## Sr5MgZn2 (space group Fmmm, #69)
GGA-PBEsol results
N(E) within ~0.4 eV of E_F: 1.122 states/eV per atom

## (100)-oriented BeHg3Te4 surface (space group I-42m, #121), 9.4 Å film
TASK results
ionization potential (IP): 5.6 eV

## K3Au3As2 (space group R-3m), Cd substituting for Au, 1 in 12
WC results
remark: doubtful: it includes the strain energy of another functional's geometry
ΔE_sub: 0.7 eV

## ZrPd6Ga (space group P4/mmm, #123), Ag-on-Pd substitution (next to 2 Ga, 8 Pd and 2 Zr), 1 in 24
GGA-PBEsol results
ΔE_sub: 0.5 eV

## (11-20)-oriented Sc4IrCoNi2 surface (space group R-3m, #166), 8.9 Å film
r2SCAN+rVV10 results
N(E) within ~0.2 eV of E_F: 0.613 states/eV per atom

## ZrSiO4 (space group I41/amd, #141), C-on-Si substitution, 1 in 6
r²SCAN results
lattice parameter along the a axis: 6.605 angstrom
c-axis length: 5.903 angstrom
average of the 4 shortest interatomic distances from the doping site: 1.422 angstrom
ΔV_atom/V_atom: -2.090 %

## TlCuTiTe3 (space group P21/m)
GGA-PBEsol results
atomic volume: 26 Å3/atom

## Ti3V3C5N (space group P4/mmm, #123), P-on-C substitution (site 3 of 3), 1 in 20
r²SCAN results
remark: doubtful: the cells may be in different spin or electronic states, so their differences needn't come from the stated change
lattice parameter along the a axis: 3.024 angstrom
c-axis length: 12.72 angstrom
ΔV_atom/V_atom: 2.712 %